Simulation summary

tetragonal RbFeZnAs2 (P4_2/mmc) | r²SCAN+rVV10 | E_form: -0.43 eV atom⁻¹
tetragonal LuBiGeWO8 (I-4) | r²SCAN | E_form: -2.36 eV atom⁻¹
monoclinic Ba4CuO5 (P2_1/m) | r²SCAN | E_form: -2.37 eV atom⁻¹
orthorhombic La2CrN3 (Immm) | r²SCAN | E_form: -1.26 eV atom⁻¹
KZnSb2 (P4/nmm) | r²SCAN+rVV10 | E_form: -0.34 eV atom⁻¹
monoclinic ScCoH6 (C2/m) | r²SCAN | E_form: -0.27 eV atom⁻¹
monoclinic NiFe3MoO8 (Cm) | r²SCAN+U | E_form: -1.42 eV atom⁻¹
CuSeO3 (P4/nmm) | r²SCAN+rVV10 | E_form: -0.38 eV atom⁻¹ [expt.: CuSeO3 (orthorhombic, Pbca): formation enthalpy = -431.5 kJ/mol, or -0.8944 eV/atom (298 K)]
monoclinic Na2GeO2Te (P2_1) | r²SCAN | E_form: -1.47 eV atom⁻¹
orthorhombic MnCrGeO6 (Pna2_1) | r²SCAN+U | E_form: -1.90 eV atom⁻¹
tetragonal CsIrO4 (I4_1/amd) | r²SCAN | E_form: -0.89 eV atom⁻¹
rhombohedral CsIrS2 (R3m) | r²SCAN | E_form: -0.80 eV atom⁻¹
monoclinic Fe2AuF3 (C2) | r²SCAN+U | E_form: -1.45 eV atom⁻¹
orthorhombic LaFeH5 (Immm) | GGA-PBE | E_form: -0.32 eV atom⁻¹
NaBa2Fe3O7 (R3) | r²SCAN | E_form: -2.07 eV atom⁻¹
La3Cu3As4 (C2/m) | r²SCAN+rVV10 | E_form: -1.10 eV atom⁻¹